First-principles data

PBEsol gives Ag3Al (space group C2/m, No. 12) (remark: doubtful: it relaxed to a cell whose proportions differ from the given one's by over 8%) an atomic volume of 16.2 Å³ per atom.

rVV10 predicts that BiTe2Br4 (space group P-1, No. 2) has an atomic volume of 35.6 Å³ per atom.